Relaxed structures from a DFT study of these cases, among others:
- the reaction 1/2 S2(g) → S(surface) on initially bare Ir(100), after adsorbing 0.9 S per nm²
- the reaction S(g) → S(surface) on initially bare Ir(100), after adsorbing 0.9 S per nm²
- the reaction H2S(g) → S(surface) + H2(g) on initially bare Ir(100), after adsorbing 0.9 S per nm²
- the removal of one surface atom as Ir(g) on initially bare Ir(100), after adsorbing 0.9 S per nm²
- the removal of one surface atom as Ir(g) on bare Ir(100)
- the reaction 1/2 S2(g) → S(surface) on initially bare Ir(100), after adsorbing 3.4 S per nm²
- the reaction S(g) → S(surface) on initially bare Ir(100), after adsorbing 3.4 S per nm²
- the reaction H2S(g) → S(surface) + H2(g) on initially bare Ir(100), after adsorbing 3.4 S per nm²

They can include metastable forms and reference structures, such as a clean host or a free molecule. Learned potentials proposed many of the starting structures, and made any amorphous part.

The surface at one coverage (Ir80S), relaxed in r2SCAN+rVV10 with the first 32 atoms held:
81
Lattice="10.8437 0 0 0 10.8437 0 0 0 27" pbc="T T F"
Ir 1.355 1.355 2
Ir 4.066 1.355 2
Ir 6.777 1.355 2
Ir 9.488 1.355 2
Ir 1.355 4.066 2
Ir 4.066 4.066 2
Ir 6.777 4.066 2
Ir 9.488 4.066 2
Ir 1.355 6.777 2
Ir 4.066 6.777 2
Ir 6.777 6.777 2
Ir 9.488 6.777 2
Ir 1.355 9.488 2
Ir 4.066 9.488 2
Ir 6.777 9.488 2
Ir 9.488 9.488 2
Ir 0 0 3.917
Ir 2.711 0 3.917
Ir 5.422 0 3.917
Ir 8.133 0 3.917
Ir 0 2.711 3.917
Ir 2.711 2.711 3.917
Ir 5.422 2.711 3.917
Ir 8.133 2.711 3.917
Ir 0 5.422 3.917
Ir 2.711 5.422 3.917
Ir 5.422 5.422 3.917
Ir 8.133 5.422 3.917
Ir 0 8.133 3.917
Ir 2.711 8.133 3.917
Ir 5.422 8.133 3.917
Ir 8.133 8.133 3.917
Ir 1.355 1.355 5.835
Ir 4.066 1.355 5.835
Ir 6.774 1.356 5.835
Ir 9.492 1.356 5.835
Ir 1.355 4.066 5.835
Ir 4.066 4.066 5.835
Ir 6.774 4.065 5.835
Ir 9.492 4.065 5.835
Ir 1.356 6.774 5.835
Ir 4.065 6.774 5.835
Ir 6.781 6.781 5.823
Ir 9.485 6.781 5.823
Ir 1.356 9.492 5.835
Ir 4.065 9.492 5.835
Ir 6.781 9.484 5.823
Ir 9.485 9.484 5.823
Ir 2.711 2.711 7.753
Ir 5.424 2.711 7.78
Ir 8.133 2.711 7.777
Ir 10.842 2.711 7.78
Ir 2.711 5.424 7.78
Ir 5.423 5.423 7.779
Ir 8.133 5.425 7.771
Ir 10.842 5.423 7.779
Ir 2.711 8.133 7.777
Ir 5.425 8.133 7.771
Ir 8.133 8.133 7.77
Ir 10.84 8.133 7.771
Ir 2.711 10.842 7.78
Ir 5.423 10.842 7.779
Ir 8.133 10.84 7.771
Ir 10.842 10.842 7.779
Ir 1.34 1.34 9.628
Ir 4.082 1.34 9.628
Ir 6.79 1.35 9.582
Ir 9.475 1.35 9.582
Ir 1.34 4.082 9.628
Ir 4.082 4.082 9.628
Ir 6.79 4.071 9.582
Ir 9.475 4.071 9.582
Ir 1.35 6.79 9.582
Ir 4.071 6.79 9.582
Ir 6.78 6.78 9.583
Ir 9.485 6.78 9.583
Ir 1.35 9.475 9.582
Ir 4.071 9.475 9.582
Ir 6.78 9.485 9.583
Ir 9.485 9.485 9.583
S 2.711 2.711 11.035

The surface at one coverage (Ir80S4), relaxed in r2SCAN+rVV10 with the first 32 atoms held:
84
Lattice="10.8437 0 0 0 10.8437 0 0 0 27" pbc="T T F"
Ir 1.355 1.355 2
Ir 4.066 1.355 2
Ir 6.777 1.355 2
Ir 9.488 1.355 2
Ir 1.355 4.066 2
Ir 4.066 4.066 2
Ir 6.777 4.066 2
Ir 9.488 4.066 2
Ir 1.355 6.777 2
Ir 4.066 6.777 2
Ir 6.777 6.777 2
Ir 9.488 6.777 2
Ir 1.355 9.488 2
Ir 4.066 9.488 2
Ir 6.777 9.488 2
Ir 9.488 9.488 2
Ir 0 0 3.917
Ir 2.711 0 3.917
Ir 5.422 0 3.917
Ir 8.133 0 3.917
Ir 0 2.711 3.917
Ir 2.711 2.711 3.917
Ir 5.422 2.711 3.917
Ir 8.133 2.711 3.917
Ir 0 5.422 3.917
Ir 2.711 5.422 3.917
Ir 5.422 5.422 3.917
Ir 8.133 5.422 3.917
Ir 0 8.133 3.917
Ir 2.711 8.133 3.917
Ir 5.422 8.133 3.917
Ir 8.133 8.133 3.917
Ir 1.353 1.353 5.835
Ir 4.069 1.353 5.835
Ir 6.775 1.353 5.835
Ir 9.491 1.353 5.835
Ir 1.353 4.069 5.835
Ir 4.069 4.069 5.835
Ir 6.775 4.069 5.835
Ir 9.491 4.069 5.835
Ir 1.353 6.775 5.835
Ir 4.069 6.775 5.835
Ir 6.775 6.775 5.835
Ir 9.491 6.775 5.835
Ir 1.353 9.491 5.835
Ir 4.069 9.491 5.835
Ir 6.775 9.491 5.835
Ir 9.491 9.491 5.835
Ir 0 0 7.745
Ir 5.422 0 7.745
Ir 0 5.422 7.745
Ir 5.422 5.422 7.745
Ir 2.711 0 7.773
Ir 8.133 0 7.773
Ir 0 2.711 7.773
Ir 2.711 2.711 7.777
Ir 5.422 2.711 7.773
Ir 8.133 2.711 7.777
Ir 2.711 5.422 7.773
Ir 8.133 5.422 7.773
Ir 0 8.133 7.773
Ir 2.711 8.133 7.777
Ir 5.422 8.133 7.773
Ir 8.133 8.133 7.777
Ir 1.362 1.362 9.622
Ir 4.06 1.362 9.622
Ir 6.784 1.362 9.622
Ir 9.482 1.362 9.622
Ir 1.362 4.06 9.622
Ir 4.06 4.06 9.622
Ir 6.784 4.06 9.622
Ir 9.482 4.06 9.622
Ir 1.362 6.784 9.622
Ir 4.06 6.784 9.622
Ir 6.784 6.784 9.622
Ir 9.482 6.784 9.622
Ir 1.362 9.482 9.622
Ir 4.06 9.482 9.622
Ir 6.784 9.482 9.622
Ir 9.482 9.482 9.622
S 0 0 11.036
S 5.422 0 11.036
S 0 5.422 11.036
S 5.422 5.422 11.036

The surface at one coverage (Ir80S8), relaxed in r2SCAN+rVV10 with the first 32 atoms held:
88
Lattice="10.8437 0 0 0 10.8437 0 0 0 27" pbc="T T F"
Ir 1.355 1.355 2
Ir 4.066 1.355 2
Ir 6.777 1.355 2
Ir 9.488 1.355 2
Ir 1.355 4.066 2
Ir 4.066 4.066 2
Ir 6.777 4.066 2
Ir 9.488 4.066 2
Ir 1.355 6.777 2
Ir 4.066 6.777 2
Ir 6.777 6.777 2
Ir 9.488 6.777 2
Ir 1.355 9.488 2
Ir 4.066 9.488 2
Ir 6.777 9.488 2
Ir 9.488 9.488 2
Ir 0 0 3.917
Ir 2.711 0 3.917
Ir 5.422 0 3.917
Ir 8.133 0 3.917
Ir 0 2.711 3.917
Ir 2.711 2.711 3.917
Ir 5.422 2.711 3.917
Ir 8.133 2.711 3.917
Ir 0 5.422 3.917
Ir 2.711 5.422 3.917
Ir 5.422 5.422 3.917
Ir 8.133 5.422 3.917
Ir 0 8.133 3.917
Ir 2.711 8.133 3.917
Ir 5.422 8.133 3.917
Ir 8.133 8.133 3.917
Ir 1.355 1.355 5.836
Ir 4.066 1.355 5.836
Ir 6.777 1.355 5.836
Ir 9.488 1.355 5.836
Ir 1.355 4.066 5.836
Ir 4.066 4.066 5.836
Ir 6.777 4.066 5.836
Ir 9.488 4.066 5.836
Ir 1.355 6.777 5.836
Ir 4.066 6.777 5.836
Ir 6.777 6.777 5.836
Ir 9.488 6.777 5.836
Ir 1.355 9.488 5.836
Ir 4.066 9.488 5.836
Ir 6.777 9.488 5.836
Ir 9.488 9.488 5.836
Ir 2.711 0 7.747
Ir 8.133 0 7.747
Ir 0 2.711 7.747
Ir 5.422 2.711 7.747
Ir 2.711 5.422 7.747
Ir 8.133 5.422 7.747
Ir 0 8.133 7.747
Ir 5.422 8.133 7.747
Ir 0 0 7.758
Ir 5.422 0 7.758
Ir 2.711 2.711 7.758
Ir 8.133 2.711 7.758
Ir 0 5.422 7.758
Ir 5.422 5.422 7.758
Ir 2.711 8.133 7.758
Ir 8.133 8.133 7.758
Ir 1.355 1.355 9.667
Ir 4.066 1.355 9.667
Ir 6.777 1.355 9.667
Ir 9.488 1.355 9.667
Ir 1.355 4.066 9.667
Ir 4.066 4.066 9.667
Ir 6.777 4.066 9.667
Ir 9.488 4.066 9.667
Ir 1.355 6.777 9.667
Ir 4.066 6.777 9.667
Ir 6.777 6.777 9.667
Ir 9.488 6.777 9.667
Ir 1.355 9.488 9.667
Ir 4.066 9.488 9.667
Ir 6.777 9.488 9.667
Ir 9.488 9.488 9.667
S 0 0 11.089
S 5.422 0 11.089
S 2.711 2.711 11.089
S 8.133 2.711 11.089
S 0 5.422 11.089
S 5.422 5.422 11.089
S 2.711 8.133 11.089
S 8.133 8.133 11.089

The surface at one coverage (Ir80S12), relaxed in r2SCAN+rVV10 with the first 32 atoms held:
92
Lattice="10.8437 0 0 0 10.8437 0 0 0 27" pbc="T T F"
Ir 1.355 1.355 2
Ir 4.066 1.355 2
Ir 6.777 1.355 2
Ir 9.488 1.355 2
Ir 1.355 4.066 2
Ir 4.066 4.066 2
Ir 6.777 4.066 2
Ir 9.488 4.066 2
Ir 1.355 6.777 2
Ir 4.066 6.777 2
Ir 6.777 6.777 2
Ir 9.488 6.777 2
Ir 1.355 9.488 2
Ir 4.066 9.488 2
Ir 6.777 9.488 2
Ir 9.488 9.488 2
Ir 0 0 3.917
Ir 2.711 0 3.917
Ir 5.422 0 3.917
Ir 8.133 0 3.917
Ir 0 2.711 3.917
Ir 2.711 2.711 3.917
Ir 5.422 2.711 3.917
Ir 8.133 2.711 3.917
Ir 0 5.422 3.917
Ir 2.711 5.422 3.917
Ir 5.422 5.422 3.917
Ir 8.133 5.422 3.917
Ir 0 8.133 3.917
Ir 2.711 8.133 3.917
Ir 5.422 8.133 3.917
Ir 8.133 8.133 3.917
Ir 1.355 1.355 5.835
Ir 4.066 1.355 5.835
Ir 6.777 1.355 5.835
Ir 9.488 1.355 5.835
Ir 1.373 4.066 5.826
Ir 4.049 4.066 5.826
Ir 6.795 4.066 5.826
Ir 9.471 4.066 5.826
Ir 1.355 6.777 5.835
Ir 4.066 6.777 5.835
Ir 6.777 6.777 5.835
Ir 9.488 6.777 5.835
Ir 1.338 9.488 5.826
Ir 4.084 9.488 5.826
Ir 6.76 9.488 5.826
Ir 9.506 9.488 5.826
Ir 0 2.742 7.744
Ir 2.711 2.729 7.734
Ir 5.422 2.742 7.744
Ir 8.133 2.729 7.734
Ir 0 5.39 7.744
Ir 2.711 5.404 7.734
Ir 5.422 5.39 7.744
Ir 8.133 5.404 7.734
Ir 0 8.151 7.734
Ir 2.711 8.164 7.744
Ir 5.422 8.151 7.734
Ir 8.133 8.164 7.744
Ir 0 10.826 7.734
Ir 2.711 10.812 7.744
Ir 5.422 10.826 7.734
Ir 8.133 10.812 7.744
Ir 1.355 1.355 9.599
Ir 4.066 1.355 9.599
Ir 6.777 1.355 9.599
Ir 9.488 1.355 9.599
Ir 1.355 6.777 9.599
Ir 4.066 6.777 9.599
Ir 6.777 6.777 9.599
Ir 9.488 6.777 9.599
Ir 1.325 4.066 9.869
Ir 4.097 4.066 9.869
Ir 6.747 4.066 9.869
Ir 9.519 4.066 9.869
Ir 1.386 9.488 9.869
Ir 4.036 9.488 9.869
Ir 6.808 9.488 9.869
Ir 9.457 9.488 9.869
S 2.711 0.263 11.11
S 8.133 0.263 11.11
S 0 2.448 11.11
S 5.422 2.448 11.11
S 0 5.685 11.11
S 5.422 5.685 11.11
S 2.711 7.87 11.11
S 8.133 7.87 11.11
S 2.711 4.067 11.667
S 8.133 4.067 11.667
S 0 9.488 11.667
S 5.422 9.488 11.667

The surface at one coverage (Ir80S16), relaxed in r2SCAN+rVV10 with the first 32 atoms held:
96
Lattice="10.8437 0 0 0 10.8437 0 0 0 27" pbc="T T F"
Ir 1.355 1.355 2
Ir 4.066 1.355 2
Ir 6.777 1.355 2
Ir 9.488 1.355 2
Ir 1.355 4.066 2
Ir 4.066 4.066 2
Ir 6.777 4.066 2
Ir 9.488 4.066 2
Ir 1.355 6.777 2
Ir 4.066 6.777 2
Ir 6.777 6.777 2
Ir 9.488 6.777 2
Ir 1.355 9.488 2
Ir 4.066 9.488 2
Ir 6.777 9.488 2
Ir 9.488 9.488 2
Ir 0 0 3.917
Ir 2.711 0 3.917
Ir 5.422 0 3.917
Ir 8.133 0 3.917
Ir 0 2.711 3.917
Ir 2.711 2.711 3.917
Ir 5.422 2.711 3.917
Ir 8.133 2.711 3.917
Ir 0 5.422 3.917
Ir 2.711 5.422 3.917
Ir 5.422 5.422 3.917
Ir 8.133 5.422 3.917
Ir 0 8.133 3.917
Ir 2.711 8.133 3.917
Ir 5.422 8.133 3.917
Ir 8.133 8.133 3.917
Ir 4.081 1.34 5.819
Ir 6.778 1.341 5.827
Ir 1.363 1.359 5.835
Ir 9.469 1.356 5.835
Ir 1.353 4.057 5.838
Ir 4.074 4.071 5.814
Ir 6.774 4.074 5.81
Ir 9.47 4.066 5.823
Ir 1.355 6.792 5.843
Ir 4.065 6.773 5.834
Ir 6.787 6.77 5.822
Ir 1.352 9.48 5.811
Ir 4.075 9.485 5.801
Ir 6.779 9.494 5.819
Ir 9.481 9.485 5.83
Ir 9.49 6.773 5.851
Ir 5.436 0.012 7.728
Ir 2.742 2.69 7.69
Ir 5.431 2.725 7.731
Ir 8.119 2.703 7.735
Ir 10.813 2.711 7.7
Ir 5.412 5.429 7.715
Ir 8.121 5.42 7.711
Ir 8.115 8.149 7.74
Ir 2.731 0.01 7.753
Ir 2.724 5.412 7.782
Ir 10.748 5.351 7.835
Ir 2.718 8.106 7.755
Ir 5.433 8.133 7.751
Ir 10.819 8.104 7.793
Ir 8.159 10.828 7.779
Ir 10.812 10.834 7.833
S 1.441 9.548 9.116
S 1.375 4.87 9.463
Ir 4.058 1.352 9.642
Ir 6.785 1.406 9.649
S 0.046 1.538 9.614
Ir 6.804 4.049 9.687
Ir 4.13 4.11 9.725
Ir 4.05 6.835 9.681
Ir 6.759 6.781 9.665
Ir 6.824 9.442 9.698
Ir 4.163 9.538 9.653
Ir 9.438 9.338 9.819
S 10.452 7.236 9.867
Ir 9.074 2.699 10.244
Ir 1.891 2.803 10.22
Ir 9.126 5.457 10.188
S 5.375 2.71 11.099
Ir 1.556 6.502 11.091
S 5.383 8.164 11.085
S 3.179 0.025 11.323
Ir 0.921 10.08 11.449
S 6.978 0.04 11.48
S 7.27 5.474 11.461
S 3.571 5.477 11.561
Ir 9.188 0.437 11.784
S 10.626 5.244 12.01
S 9.652 9.087 12.083
Ir 0.131 3.025 12.231
S 2.038 8.299 12.325
S 2.362 3.144 12.434
S 8.701 2.608 12.535
S 0.256 0.742 13.084
